Computed values

Calculations on an O atom (bonded to 3 In and 1 Ga at 1.89 to 2.36 Å) in amorphous In-Ga-Zn oxide (In:Ga:Zn = 2:2:1) (defect-free, quenched sample 3) with LAK on r2SCAN geometries (remark: such values missed their lab check; a learned potential made the glass) yield a quadrupole coupling C_Q of ¹⁷O of 4.31 MHz.
With r2SCAN meta-GGA, we obtain for an O atom (bonded to 3 In and 1 Zn; 3.71 Å from the defect) at interstitial H (charge -1; as H on metal; nearest metals In at 1.8 Å, In at 2.1 Å, Zn at 2.9 Å, In at 3.4 Å and In at 3.5 Å) in amorphous InGaZnO4 of low density (5.53 g/cm³) (remark: such values missed their lab check; a learned potential made the glass; usually not the lowest form at this charge) a quadrupole coupling C_Q of ¹⁷O of 2.74 MHz and a field-gradient asymmetry η of 0.55.